Compound & Symmetry & Functional & Remark & Magnetic moment per atom [Bohr magnetons per atom] \\
\hline
SrCaSi₂P₄ & I4̄ & HSEsol & - & 0.00 \\
Ba3Si2Po6 & R-3c & r2SCAN meta-GGA & - & 0.00 \\
Hf₂Te & P6₃/mmc & r2SCAN meta-GGA & - & 0.00 \\
Ti₂TaO₅N & I4₁md & HSE06 hybrid DFT & - & 0.00 \\
Mg₃B₂O₂ & R3̄m & r2SCAN meta-GGA & - & 0.00 \\
PdSb₂(PO₄)₂(P₂O₇)₂ & R3̄ & r²SCAN+rVV10 & - & 0.00 \\
Be₂AlSbTe₂ & P6₃mc & r²SCAN+rVV10 & - & 0.00 \\
Zr₃C₂Bi₂ & P3̄m1 & r2SCAN meta-GGA & - & 0.00 \\
Nb2Se & P4/nmm & vdW-DF-cx & - & 0.00 \\
CsTa₂O₂ & I4/mmm & r2SCAN meta-GGA & - & 0.00 \\
Ca4WSb4O13 & P4/m & r²SCAN+rVV10 & - & 0.00 \\
LiZnBeAlS₄ & P2₁ & r2SCAN meta-GGA & - & 0.00 \\
Zr₂NiRuSi₂ & Pmc2₁ & r2SCAN meta-GGA & - & 0.00 \\
Dy₁₂Ge₂Si₁₀O₄₁ & C2/m & r2SCAN meta-GGA & 4f moments left out & 0.00 \\
Ge₃₁TcTe₈Se₂₄ & R3m & r²SCAN+rVV10 & - & 0.02 \\
MgPtSi & P-62m & r2SCAN meta-GGA & - & 0.00 \\